{"compound": "Ba2SrFeN3", "space_group": "C2/m", "method": "r²SCAN", "total magnetic moment per atom [Bohr magnetons per atom]": 0.00}
{"compound": "Sn(NO3)2", "space_group": "P-3m1", "method": "r2SCAN+rVV10", "formation energy from the elements [eV atom⁻¹]": -0.49}
{"compound": "CoPt2Te4", "space_group": "Fd-3m", "method": "vdW-DF-cx", "mass density [g/cm3]": 9.80, "density of states at the Fermi level [per eV per atom]": 0.51}
{"compound": "YCr2As3", "space_group": "P63/mmc", "method": "r2SCAN+rVV10", "formation energy from the elements [eV atom⁻¹]": -0.84}
{"compound": "Ag3PdGaO4", "space_group": "P31m", "method": "r²SCAN", "volume per atom [Å3/atom]": 13.2}
{"compound": "Li2Hg2O2(O2)", "space_group": "P-1", "method": "r²SCAN", "volume per atom [Å3/atom]": 12.7}
{"compound": "CrB2", "space_group": "R-3m", "system": "double counting: fixed, bands: r2scan, kelvin: 600", "method": "r2SCAN+DMFT at 600 K with a fixed double counting, paramagnetic", "energy gap from paramagnetic DMFT [eV]": 0.0, "largest PM-state long-lived site magnetic moment along one axis calculated with DMFT [Bohr magnetons]": 1.05, "max. local √⟨m_z²⟩ (DMFT) [Bohr magnetons]": 2.12, "measured": "CrB2 (P6/mmm): band gap 0 eV (a metal, no gap)"}
{"compound": "Nb3Mn2Pd", "space_group": "I41/amd", "method": "r²SCAN", "calculated band gap [eV]": 0.00}
{"compound": "Ni2Pd3", "space_group": "I4/mmm", "method": "r²SCAN", "formation energy from the elements [eV atom⁻¹]": 0.00}
{"compound": "(11-23) Cu4Ti3O8 surface", "space_group": "R-3m", "method": "r²SCAN", "surface formation energy [J m⁻²]": 0.99}
{"compound": "CaF2", "space_group": "P4/mmm", "method": "r²SCAN", "total magnetic moment per atom [Bohr magnetons per atom]": 0.00}
{"compound": "(100) SnGe7P16 surface", "space_group": "P2/m", "method": "r²SCAN", "IP [eV]": 5.64}